| formula | theory | remark | electron barrier [eV] | hole barrier [eV] |
|---|---|---|---|---|
| Pm-3m VTc(110) on Pm-3m LaAlO3(110) | r²SCAN+rVV10 with HSE06 band edges | this method failed a lab check: a barrier's change between two metals on one substrate | 0.98 | 3.89 |
| GaN(000-1)/Au2Bi interface | r²SCAN with HSE06 band edges | this method failed its lab check | 1.27 | 1.88 |
| Ta on AlP(110) | r²SCAN with HSE06 band edges | this method failed a lab check: a barrier's change between two contacts on one III–V crystal; this method failed a lab check: a barrier's change between two nitrides or other such compounds on Si or Ge | 0.50 | 1.76 |
| AlN(000-1)/Mg5Ga2 interface | r²SCAN with HSE06 band edges | this method failed its lab check | 2.16 | 3.45 |